Calculated properties

Q: What does EAM (force field) give for WMoAl10 (P312) (-2% biaxial strain in the (0001) plane)?
A: The strain-induced change in total energy is 6.533 meV per atom and the average in-plane normal stress (+ tensile, − compressive) is -3.281 GPa.